DFT results

* hexagonal barium aluminum oxide (P6_3): r²SCAN average phonon frequency of the Ba atoms 93 cm⁻¹, average phonon frequency of the Al atoms 493 cm⁻¹, average phonon frequency of the O atoms 455 cm⁻¹
* CmTeCl (P4/nmm): r2SCAN+rVV10 mean on-site interatomic force constant (IFC) for curium 92 N/m, mean onsite force constant of the tellurium atoms 86 N/m, mean onsite force constant of the chlorine atoms 84 N/m
* MnGaAlO4 (Cmcm), at 300 K: r2SCAN+U κ_L 14 W/(m K), monoisotopic lattice thermal conductivity 14 W/(m K), κ_lat (grain size 100 nm) 9.0 W/(m K), phonon thermal diffusivity D_ph 5.2 mm²/s, C_V 2.68 MJ/(m³ K), mode-heat-capacity-weighted average anharmonic linewidth as a percentage of frequency 1.4
* Ca4Sb2S (I-42d): r2SCAN+rVV10 and r2SCAN stiffness matrix element C11 85.7 GPa, stiffness matrix element C12 31.0 GPa, stiffness matrix element C13 18.7 GPa, stiffness matrix element C33 69.5 GPa, stiffness matrix element C44 13.5 GPa, stiffness matrix element C66 23.2 GPa
* K3GaO3 (C2/m), at 300 K: r²SCAN median mean free path Λ of thermal energy carriers 7.9 nm, median group velocity v_g of the heat carriers 2.5 km s⁻¹, median lifetime of the phonons responsible for heat conduction 2.7 ps
* Y2MgSnO6 (R3): r²SCAN total (electronic + ionic) dielectric constant 13.1
* BaGd2O4 (Fd-3m): r²SCAN rate of change of the top mode's frequency with pressure 5.8 cm-1/GPa, −d ln ω_max/d ln V 1.15, smallest Gruneisen parameter of phonon modes at 50 cm-1 and above -1.3, B 107 GPa
* W2MoS6 (P-6m2): r2SCAN+rVV10 E above hull 8 meV atom⁻¹, E_coh per atom 5.52 eV atom⁻¹, calculated density 6.49 g/cm^3, DFT+SOC formation energy -0.916 eV atom⁻¹